Simulation summary

compound; symmetry; method; remark; result
tetragonal BaTa18Mo16As4; P4/mmm; r²SCAN+rVV10; -; E_form -0.31 eV per atom
(11-20)-oriented rhombohedral ScRhZrRuTe2 surface; R3m; DFT-r2SCAN; on (11−20), C next to Ru and Zr, H to Ru and Sc; r2SCAN dissociative adsorption energy of CH4 (adjacent fragments) -0.42 eV